Calculated properties

Compound, Space group, Case, Method, Formation enthalpy [eV per atom]
monoclinic SnCdO2, Cm, Cm atomic arrangement with 33% mixed pairs, PBE, -1.11
hexagonal BVC2, P6_3mc, -, PBEsol, 0.44
trigonal AuGaTe2, P3m1, -, MACE-MPA-0 (machine-learned potential), -0.21
PtCoAl2, P4/mmm, -, PBEsol, -0.77